{"formula": "monoclinic Ga₅As₄Sb", "sg": "Cm, no. 8", "case": "substitutional Te on the As site (site 3 of 4), 1 in 12", "xc": "revPBE+D3", "remark": "doubtful: it includes the strain energy of another functional's geometry", "substitutional energy [eV]": 0.57}
{"formula": "hexagonal YPdAl", "xc": "r2SCAN", "volume per atom [Å3/atom]": 19.9}
{"formula": "zinc-blende aluminium nitride", "case": "(110) slab, 6.2 Å film", "xc": "r2SCAN+D3(BJ)", "IP [eV]": 5.91, "experimental value": "AlN (P63mc): ionisation energy 9.5 eV (air-exposed epitaxial film, unchanged after sputter and anneal, synchrotron ARUPS)"}
{"formula": "hexagonal ScCu₂N₂I", "sg": "P-6m2, no. 187", "case": "(11-20) slab, 9.7 Å film", "xc": "LDA", "electronic DOS in a window of about ±0.2 eV centered on the Fermi energy [states/eV per atom]": 0.613}
{"formula": "trigonal CaZn₂AsSb", "sg": "P3m1, no. 156", "xc": "PBEsol", "remark": "without LO-TO splitting", "top zone-centre optical mode [cm-1]": 202}
{"formula": "SbOBr", "sg": "P4/nmm", "case": "sheet, 1 layer", "xc": "HSE06", "electron affinity [eV]": 4.79}
{"formula": "MnCoP", "sg": "Pnma", "case": "(010) surface, 3.4 Å film", "xc": "PBE", "net magnetic moment μ [μ_B/atom]": 1.13}
{"formula": "cubic La₄Se₃S", "sg": "Pm-3m, no. 221", "case": "substitutional N on the S site, 1 in 4", "xc": "PBE", "substitutional energy [eV]": 2.50}
{"formula": "tetragonal YSc₂InN₄", "sg": "I4/mmm, no. 139", "xc": "PBEsol", "volume per atom [Å3/atom]": 12.4}
{"formula": "LaLuO3", "sg": "Pnma", "case": "(100) surface, 8.8 Å film", "xc": "PET-MAD-S 1.6+D3(BJ) (machine-learned potential)", "surface energy σ [J/m²]": 1.45}
{"formula": "orthorhombic HfTiSi₄", "sg": "Amm2, no. 38", "case": "(010) slab, 5.4 Å film", "xc": "PBEsol", "surface energy σ [J/m²]": 2.26}
{"formula": "orthorhombic NiAuSn₈", "sg": "C222, no. 21", "xc": "r2SCAN", "volume per atom [Å3/atom]": 24.1}
{"formula": "Li2TaNbO6", "sg": "R3", "xc": "r2SCAN", "remark": "doubtful: it includes the strain energy of another functional's geometry", "excess enthalpy over a mechanical mixture of R3c LiTaO₃ and R3c LiNbO₃ [meV atom⁻¹]": 2.192}
{"formula": "B2 ScAg", "case": "(110) slab, 12.0 Å film", "xc": "r2SCAN+rVV10", "electronic DOS in a window of about ±0.2 eV centered on the Fermi energy [states/eV per atom]": 0.796}
{"formula": "monoclinic GeSi₄", "sg": "C2/m, no. 12", "case": "substitutional As on the Ge site, 1 in 6", "xc": "PBEsol", "substitutional energy [eV]": 0.48}
{"formula": "TiTaCN", "sg": "R3m", "xc": "PBE", "electronic DOS in a window of about ±0.2 eV centered on the Fermi energy [states/eV per atom]": 0.326, "avg. Fermi velocity v_F [10⁵ m/s]": 6.870}